DFT results

At the CCSD(T)//ωB97X-D3(BJ) level, gaseous SbH2(SiMe3) (name: dihydrido(trimethylsilyl)antimony) (remark: not checked against measurements; the ion is at best metastable) shows an adiabatic electron affinity of -0.44 eV and an anion vertical detachment energy of 0.83 eV.
At the ωB97M-V//ωB97X-D3(BJ) level, gaseous GeCl3(NHMe2) (name: trichloro(dimethylamine)germanium) (remark: not checked against measurements) shows an adiabatic electron affinity (the anion is in loosely held pieces) of 3.36 eV.
According to B2GP-PLYP-D3(BJ)//ωB97X-D3(BJ), gaseous FeCl(CO)3 (name: tricarbonylchloroiron) (remark: not checked against measurements; a ground state's spin is unsure; spin-contaminated) has an adiabatic electron affinity of 1.98 eV.
According to B2GP-PLYP-D3(BJ)//ωB97X-D3(BJ), gaseous Fe(C4H6)(CO) (name: (butadiene)(carbonyl)iron) (remark: not checked against measurements; the double hybrid and the other functionals disagree; spin-contaminated) has an adiabatic electron affinity of 0.13 eV.
According to ωB97M-V//ωB97X-D3(BJ), gaseous GeMe2(OCH2CF3) (name: dimethyl(2,2,2-trifluoroethoxo)germanium) (remark: not checked against measurements) has an adiabatic electron affinity of 1.97 eV.
At the B2GP-PLYP-D3(BJ)//ωB97X-D3(BJ) level, gaseous SnHEt3 (name: triethylhydridotin) (remark: not checked against measurements; the ion is at best metastable) shows an adiabatic electron affinity of -0.73 eV and an anion vertical detachment energy of 0.68 eV.
At the ωB97M-V//ωB97X-D3(BJ) level, gaseous ZrCpCl2 (name: dichloro(cyclopentadienyl)zirconium) (remark: not checked against measurements; a ground state's spin is unsure) shows an adiabatic electron affinity of 0.92 eV and an anion vertical detachment energy of 1.13 eV.
At the CCSD(T)//ωB97X-D3(BJ) level, gaseous N2O (name: nitrous oxide) (remark: the ion is at best metastable) shows an adiabatic electron affinity of -0.14 eV.
According to PBE0-D3(BJ)//ωB97X-D3(BJ), gaseous RuF2(OH) (name: difluoro(hydroxo)ruthenium) (remark: not checked against measurements; a ground state's spin is unsure) has an adiabatic electron affinity of 2.23 eV.
At the PBE0-D3(BJ)//ωB97X-D3(BJ) level, gaseous WHF3 (name: trifluorohydridotungsten) (remark: not checked against measurements; a ground state's spin is unsure) shows an adiabatic electron affinity of 1.27 eV and an anion vertical detachment energy of 2.38 eV.
At the r²SCAN-D4//ωB97X-D3(BJ) level, gaseous NiS (name: nickel monosulfide) (remark: not checked against measurements; a ground state's spin is unsure; an electronic state is unsure) shows an adiabatic electron affinity of 1.60 eV.
According to ωB97M-V//ωB97X-D3(BJ), gaseous GeMe2(NHMe) (name: dimethyl(methylamido)germanium) (remark: not checked against measurements) has an adiabatic electron affinity of 1.27 eV.
According to r²SCAN-D4//ωB97X-D3(BJ), gaseous GeMe3(O2CH) (name: (formato)trimethylgermane) (remark: not checked against measurements; the ion is at best metastable) has an adiabatic electron affinity (the anion is in loosely held pieces) of -0.47 eV and an anion vertical detachment energy (the anion is in loosely held pieces) of 2.91 eV.
At the CCSD(T)//ωB97X-D3(BJ) level, gaseous BCl2(NH2) (name: aminodichloroborane) (remark: not checked against measurements; the ion is at best metastable; a dipole-bound anion wouldn't show in this basis) shows an adiabatic electron affinity of -0.65 eV.
According to B2GP-PLYP-D3(BJ)//ωB97X-D3(BJ), gaseous GaMe2(NHtBu) (name: (tert-butylamido)dimethylgallium) (remark: not checked against measurements; the ion is at best metastable) has an adiabatic electron affinity of -0.26 eV and an anion vertical detachment energy of 0.57 eV.
At the ωB97M-V//ωB97X-D3(BJ) level, gaseous GeH3(OSiMe3) (name: (trimethylsiloxy)germane) (remark: not checked against measurements; the ion is at best metastable) shows an adiabatic electron affinity of -0.49 eV and an anion vertical detachment energy of 1.55 eV.
At the ωB97M-V//ωB97X-D3(BJ) level, gaseous acac (name: the neutral radical of the acetylacetonato ligand) shows an adiabatic electron affinity of 2.71 eV.
At the ωB97M-V//ωB97X-D3(BJ) level, gaseous Ta(NtBu)(NEt2)3 (name: (tert-butylimido)tris(diethylamido)tantalum (TBTDET)) (remark: not checked against measurements; the ion is at best metastable) shows an adiabatic electron affinity of -0.30 eV and an anion vertical detachment energy of 0.72 eV.
According to r²SCAN-D4//ωB97X-D3(BJ), gaseous Si(nBu)Cl2 (name: butyldichlorosilicon) (remark: this method's mean absolute error is over its lab check's limit) has an adiabatic electron affinity of 2.01 eV.
According to CCSD(T)//ωB97X-D3(BJ), gaseous ZnH(vinyl) (name: hydrido(vinyl)zinc) (remark: not checked against measurements; more diffuse functions might bind the anion more; the ion is at best metastable) has an adiabatic electron affinity of -0.36 eV and an anion vertical detachment energy of 0.22 eV.
According to ωB97M-V//ωB97X-D3(BJ), gaseous (CF3)2CFC(O)CF2 (remark: not checked against measurements) has an adiabatic electron affinity of 2.57 eV.
According to B2GP-PLYP-D3(BJ)//ωB97X-D3(BJ), gaseous SbH2(tBu) (name: (tert-butyl)dihydridoantimony) (remark: not checked against measurements; the ion is at best metastable) has an adiabatic electron affinity of -0.60 eV and an anion vertical detachment energy of 0.55 eV.
According to PBE0-D3(BJ)//ωB97X-D3(BJ), gaseous IrOCl (name: chlorooxoiridium) (remark: not checked against measurements; a ground state's spin is unsure) has an adiabatic electron affinity of 2.66 eV and an anion vertical detachment energy of 2.79 eV.
At the PBE0-D3(BJ)//ωB97X-D3(BJ) level, gaseous SiF3Br (name: bromotrifluorosilane) (remark: not checked against measurements) shows an adiabatic electron affinity of 0.51 eV and an anion vertical detachment energy of 2.82 eV.